{"formula": "chalcopyrite cadmium tin diarsenide", "sg": "I-42d", "case": "+1.6% (110) biaxial strain", "xc": "PBEsol", "εzz (z normal to the (110) plane) [%]": -1.204}